Calculated properties

C at the coincidence interface of Cu(111) with two sheets of 2H-MoS2, energetically preferred site, 1.04 nm² of interface per solute atom, 19:12 surface cells matched at 6.6°, mismatch strain of -0.2% and -0.2% taken up by MoS2
functional: r²SCAN+rVV10
remark: an idealized interface, with no sites tried inside the MoS2
shortest C-Cu distance from the solute: 1.90 Å
Bader charge of the C solute: -1.05 e
Voronoi volume of the C solute: 7.1 Å³